{"compound": "cubic Zr6Ru7Al16", "space_group": "Fm-3m, #225", "method": "r²SCAN+rVV10", "E_form [eV per atom]": -0.69}